First-principles data

* BaSrInWO6 (space group C2/c): r2SCAN+U band gap pressure coefficient -8.7 meV/GPa, calculated slope of E_g versus the natural logarithm of volume 1.38 eV, calculated slope of the minimum direct gap vs. ln(V/V_0) 1.36 eV, logarithmic derivative of the magnetic moment with respect to volume 0.27, K 158 GPa
* antiperovskite Mn3IrN: r²SCAN calculated band gap including spin-orbit coupling 0.00 eV
* NaYSn2Br8 (space group P2/m): HSE06 calculated band gap E_g 3.39 eV
* Y6RhPd2 (space group Immm): r²SCAN R(450 nm) 50 %, R(550 nm) 56 %, R(633 nm) 56 %, R(650 nm) 56 %
* Ta2MnRh (space group P4/mmm): r²SCAN total magnetic moment per atom 0.65 Bohr magnetons per atom
* Ir2TiAl (space group P4/mmm): r²SCAN first-neighbor distance r(Ir–Al) 2.60 angstrom, first-neighbor distance r(Ir–Ti) 2.70 angstrom
* La2Co4Ge3P (space group P4mm): r²SCAN first-neighbor distance r(Co–P) 2.25 angstrom, first-neighbor distance r(Co–Ge) 2.32 angstrom, first-neighbor distance r(La–Co) 3.13 angstrom, first-neighbor distance r(La–Ge) 3.21 angstrom
* BaPt2Ge2 (space group I4/mmm): r²SCAN electric field gradient (EFG) V_zz at barium nuclei 3.50 ×10²¹ V/m², asymmetry parameter η of the Ba EFG tensor 0.00, Ba quadrupolar coupling constant C_Q (absolute value) 20.0 MHz, highest-frequency Ba NQR line 9.98 MHz, electric field gradient (EFG) V_zz at germanium nuclei -7.72 ×10²¹ V/m², asymmetry parameter η of the Ge EFG tensor 0.00
* CaSn2Bi (space group P4/mmm), Sn-119 Moessbauer spectrometry: r2SCAN+rVV10 Sn Mössbauer isomer shift with respect to CaSnO3 or SnO2 2.69 mm/s, tin quadrupole splitting Δ -0.99 mm/s, electric field gradient (EFG) V_zz at tin nuclei 11.4 ×10²¹ V/m², asymmetry parameter η of the Sn EFG tensor 0.51
* Y4Bi3As (space group Cmmm): r2SCAN+rVV10 DOS(E_F) (with SOC) 0.14 per eV per atom
* CaLaIn (space group P3m1): r²SCAN perceptual lightness L* 78, a* coordinate in CIELAB color space -1, yellowness (b*) 7, C* (CIELAB color) 7
* Cu3Zn (space group P63/mmc): r²SCAN mean atoms-in-molecules (AIM) basin volume for Cu 12.0 Å³, mean atoms-in-molecules (AIM) basin volume for Zn 11.7 Å³
* Sr2Rh3ZnGa4 (space group P-4m2): r²SCAN rhodium 4d occupation number per atom 8.6, rhodium 4d band centre (filled states only, Fermi level at zero) -2.31 eV, zinc 3d occupation number per atom 9.9, zinc 3d band centre (filled states only, Fermi level at zero) -7.62 eV, gallium 4s occupation number per atom 1.3, gallium 4s band centre (filled states only, Fermi level at zero) -6.67 eV
* Rb2PaSi3O9 (space group P63/m): r²SCAN mean atoms-in-molecules (AIM) basin volume for Rb 27.4 Å³, mean atoms-in-molecules (AIM) basin volume for Pa 18.0 Å³, mean atoms-in-molecules (AIM) basin volume for Si 2.8 Å³, mean atoms-in-molecules (AIM) basin volume for O 17.9 Å³
* K3LiOs2O9 (space group P63/mmc): r²SCAN μ_0M 0.12 T, degree of spin polarisation at the Fermi energy 100 %
* Ba2Mn2S5 (space group C2/m): r²SCAN mean Mn spin moment together with the spin it induces in its surroundings 3.89 Bohr magnetons